Calculated properties

tantalum nitride (TaN) [P63/mmc]
functional: r²SCAN+rVV10
DOS within ~0.4 eV of EF: 0.162 states/eV per atom

Sc4AuAg2Cd [R-3m]
functional: optPBE-vdW
V/N: 21 A^3/atom

Na2RhSbSe4 [P2/m], 1 + 1 superlattice
functional: PBEsol
theoretical bandgap energy: 0.0 eV

Ni6SbSn [P-3m1], 2/2 superlattice
functional: PET-OMat-S (machine-learned potential)
V/N: 13 A^3/atom

CoFeGe2Y [I-4m2]
functional: LAK
formation energy: -0.2 eV per atom

PdV2 [P4/nmm]
functional: AM05
remark: doubtful: it includes the strain energy of another functional's geometry
formation energy: -0.2 eV per atom

HfPbSn [C2/m], 2/2 superlattice
functional: r2SCAN
DOS within ~0.4 eV of EF: 0.389 states/eV per atom

Ga4SSe4Te [Imm2], 1/1 superlattice
functional: r²SCAN+rVV10
median energy of optical transitions: 5.560 eV

AlInRh2 [Fm-3m], 1/1 superlattice
functional: PBEsol
theoretical bandgap energy: 0.0 eV

BaCu2Si4Sr [Amm2], 1/1 superlattice
functional: HSE06
formation energy: -0.3 eV per atom

C2CoSc [Amm2]
functional: r2SCAN
elastic Debye temperature θD: 685.7 K

Ag2CuIn4Ni [P-6m2], 1/1 superlattice
functional: SOGGA
DOS within ~0.4 eV of EF: 0.408 states/eV per atom

GaReSi [P4/nmm]
functional: HSE06
formation energy: -0.4 eV per atom

HfS2Se6TiZr2 [Pm], 1/1 superlattice
functional: HSE06+D3(BJ)
strong-absorption onset (α = 10 μm⁻¹): 1.833 eV
R at 589 nm: 40.24 %
optical constant n at 589 nm: 4.251
extinction coefficient at 589 nm: 0.939
optical constant n at 193 nm: 2.148
extinction coefficient at 193 nm: 1.859

Zr2CuAsP [P3m1], 2 + 2 superlattice
functional: HSE06
formation energy: -1.0 eV per atom

HNbSSe [R3m], 2/2 superlattice
functional: SevenNet-0+D3(BJ) (machine-learned potential)
K0: 74 GPa

GeN2SnTi6 [Amm2], 1/1 superlattice
functional: PBEsol
V/N: 14 A^3/atom

TiTa [Pmmn]
functional: PBEsol
theoretical bandgap energy: 0.0 eV

Ir2Sn2SeS [P-1], 4 + 4 superlattice
functional: HSE06
formation energy: -0.5 eV per atom

CoMg2Zn3 [R-3m]
functional: HSE03
DOS within ~0.4 eV of EF: 0.401 states/eV per atom

As2CaRb2Sr [P-4m2]
functional: r2SCAN
V/N: 37 A^3/atom

MoPt [Pmma]
functional: TM
remark: doubtful: it includes the strain energy of another functional's geometry
formation energy: -0.3 eV per atom

P2ScSm [R-3m]
functional: PBEsol+SOC
DOS within ~0.4 eV of EF: 1.897 states/eV per atom
maximum local spin moment: 5.150 Bohr magnetons
maximum absolute local orbital moment: 2.156 Bohr magnetons

YScC3N6 [P21/m], 2 + 2 superlattice
functional: r2SCAN
strong-absorption onset (α = 10 μm⁻¹): 3.558 eV
R at 589 nm: 17.04 %
optical constant n at 589 nm: 2.406
extinction coefficient at 589 nm: 0.000
optical constant n at 193 nm: 1.949
extinction coefficient at 193 nm: 1.185